wurtzite AlN, +2% uniaxial strain parallel to [11-20] | DFT (LDA) | lowest optical phonon at the zone centre (negative if imaginary): 238.4 cm⁻¹